Calculations on a freestanding HfO<sub>2</sub> membrane with (001) faces and 2 cation layers, derived from the antipolar orthorhombic Pbca polymorph (indices based on a 10.0 × 5.2 × 5.0 Å unit cell, bare surfaces) with r2SCAN+rVV10 (remark: not checked against measurements) yield a relative energy of the parent bulk polymorph, referenced to bulk monoclinic P21/c of 24.0 meV per cation. Calculations on a free-standing (001) film of 2 cation layers cut from non-polar orthorhombic (Pbcn) ZrO2 (indexed on a 5.0 × 5.6 × 5.2 Å cell, bare) with r2SCAN+rVV10 (remark: not checked against measurements) yield a relative energy of the parent bulk polymorph, referenced to bulk monoclinic P21/c of 142.5 meV per cation. Calculations on a slab model of the tetragonal Hf<sub>0.5</sub>Zr<sub>0.5</sub>O<sub>2</sub> (100) surface (P42/nmc, free-standing, 10 cation layers) (Miller indices referred to a 3.6 × 3.6 × 5.2 Å cell, alternating Hf and Zr planes, clean surface) with PBEsol on r2SCAN+rVV10 geometries (remark: not checked against measurements) yield a relative energy of the parent bulk polymorph, referenced to bulk monoclinic P21/c of 106.7 meV per cation.